Simulation summary

Q: What does RPBE//rev-vdW-DF2 give for the surface reaction AlH3F* + TaF4* ⟶ TaHF4* + AlH2F* on the Al-terminated Al3Ta(110) slab (remark: the saddle is mainly another motion than the bond's breaking)?
A: The activation barrier from the separately adsorbed reactants is 0.30 eV.

Q: What does r²SCAN give for Si (Fd-3m) with Sb on 1.85% of the Si sites (9.2×10²⁰ cm⁻³) (periodic array of neutral dopants, at the undoped r2SCAN lattice) (remark: not checked against measurements)?
A: The change from spin-orbit coupling in the Fermi level's depth in the band (undoped host with as many electrons in rigid bands) is 0.000 eV.

Q: What does ωB97X-D3(BJ) give for gaseous HfF2Cl⁻ (singlet, anion of: chlorodifluorohafnium)?
A: The Hirshfeld charge on the Hf atom is 0.03 e, the Hirshfeld charge on each F atom is -0.33 e and the Hirshfeld charge on the Cl atom is -0.36 e.

Task: estimate the LAK + Landauer transport result for the Σ61 (650)[001] symmetric tilt grain boundary in fcc Ir (remark: the same calculation in r2SCAN missed its lab check).
Answer: specific resistance 0.255 fΩ m², mean electron reflection probability 33.7 % and Landauer conductance per area 1.321 ×10¹⁵ S/m²

Q: What does RPBE give for a 4-atom Ni cluster on bare tetragonal W2N(001), of the β-Mo2N type (lowest form found, unreacted with the surface) (remark: the same calculation in r2SCAN+rVV10 missed its lab check; rests on an intact structure that is metastable against reacting with the surface; the surface is metastable, as it has a lower form)?
A: The binding energy per atom against isolated adatoms (positive if bound) is -0.03 eV, the energy to detach one atom as an isolated adatom is -0.09 eV, the energy per atom relative to the bulk metal is 0.25 eV, the binding energy per atom against free atoms (positive if bound) is 3.88 eV and the energy to split into adsorbed clusters of 2 and 2 atoms is 0.93 eV.

Task: estimate the r2SCAN+rVV10 result for the reaction O-H* + Ti(NMe2)4 → O-Ti(NMe2)3* + HNMe2 (Ti(NMe2)4 = tetrakis(dimethylamido)titanium) at a full inhibitor layer of acetic acid (bound by AcOH + OH* → C2H3O2* + H2O; 3.4 per nm²) on amorphous SiO2 film surface with an areal OH density of 4.1/nm² (1.45 nm² cell) (remark: not checked against measurements; from a constrained structure, not a true saddle; one patch of a glass that a learned potential made; the slab has a lower form).
Answer: transition-state energy (relative to the separated reactants) 0.14 eV, activation barrier (from the adsorbed state) 0.88 eV and shift of the transition-state energy by the inhibitor (inhibited less uninhibited surface, each at its best site) 1.51 eV

Task: estimate the harmonic transition-state theory on optB88-vdW//rev-vdW-DF2 result for the reaction Al(hfac)(CH3)* → Al(CH3)* + hfac* on Al-terminated θ-CuAl2(001) (hfac: hexafluoroacetylacetonate) (remark: the same calculation in rev-vdW-DF2 missed its lab check on barriers; the saddle has no imaginary mode on a rigid slab; the barrier may be too low, as DFT didn't follow the whole path).
Answer: log10 of the forward rate constant in s⁻¹ (200 °C) -4.0, log10 of the forward rate constant in s⁻¹ (300 °C) -1.0 and log10 of the forward rate constant in s⁻¹ (400 °C) 1.2

Q: What does HSE06 give for a single N-for-O substitution in a low-density model of amorphous InGaZnO4 at 4.75 g/cm³ (at an O site originally bonded to Zn at 1.95 Å, Zn at 2.00 Å, Zn at 2.05 Å, In at 2.06 Å) (remark: a learned potential made the glass; not checked against measurements, and a related check on crystals missed; a single hole may be bound too weakly; one site in one model)?
A: The transition level below conduction band (+1/0) is 0.68 eV, the transition level below conduction band (0/-1) is 0.83 eV, the transition level above valence band (+1/0) is 1.93 eV and the transition level above valence band (0/-1) is 1.77 eV.

Q: What does r2SCAN on r2SCAN+rVV10 geometries give for an isolated slab with 8 metal-atom layers built from bulk ferroelectric Pca21 ZrO2 in the (101) orientation (polar axis c, with 2 × (F⁻ added on the positive face and O replaced by F on the negative face) per 37 Å² cell) (remark: not checked against measurements; includes the effect of the field from its faces' net charge)?
A: The excess energy per surface area (mean of both faces, relative to the crystal and free HF and H2O at 0 K) is 0.552 J/m², the energy relative to the bulk monoclinic (P21/c) phase and free HF and H2O at 0 K is 209.8 meV per cation and the energy change from the bare film (per pair of charges put on the faces, taking up HF and giving off H2O, negative if favorable) is -3.122 eV.

Task: estimate the CCSD(T)//ωB97X-D3(BJ) result for the gas-phase dissociative ionization e⁻ + Y(OH) → Y + OH⁺ + 2 e⁻ (remark: not checked against measurements; an atom's spin-orbit lowering may be too small).
Answer: thermochemical threshold energy at 0 K 18.67 eV

Task: estimate the r²SCAN result for TiSi2 (Strukturbericht C54), (101) twin boundary, Si on Ti site (substituting on the most compressed Ti site, one antisite atom per 0.80 nm², with a the shortest axis and c the longest) (remark: not checked against measurements).
Answer: segregation energy from a substitutional site in bulk TiSi2 (negative if bound) -0.04 eV

Q: What does HSE06 give for a Si dangling bond (backed by two Si and one O) with added OH near the interface of HfO2/SiO2 on Si(001) (0.6 Å into the Si from interface 1, the upper (001) face of Si against SiO2) (remark: one site in one model; the site was built around H, so may be tight; a lower structure may be missing; not checked against measurements)?
A: The binding energy (positive if bound) relative to a free OH radical (charge 0 before and after) is 4.82 eV, the binding energy (positive if bound) relative to a free OH radical (Fermi level at the VBM of Si) is 4.42 eV, the binding energy (positive if bound) relative to a free OH radical (Fermi level at mid-gap of Si) is 4.82 eV and the binding energy (positive if bound) relative to a free OH radical (Fermi level at the CBM of Si) is 4.82 eV.